Compound, Case, Method, Remark, "Energy to press the molecule through the layer, relative to the gas [eV]"
Rh(CH2CHCH2)(CO)2 adsorbed on silicon-terminated RhSi(011) with the MnP structure (lattice axes b < a < c) and a precoverage of 7.6 Cl per nm², slab cell with a surface area of 1.58 nm², optB88-vdW//rev-vdW-DF2, "a rough estimate, and no saddle", 0.18
SiH2Cl2 adsorbed on Cl-precovered (8.9 nm⁻²) Si-terminated Mo3Si(110), slab cell with a surface area of 1.35 nm², RPBE//rev-vdW-DF2, "a rough estimate, and no saddle; the path's top lies elsewhere", 3.40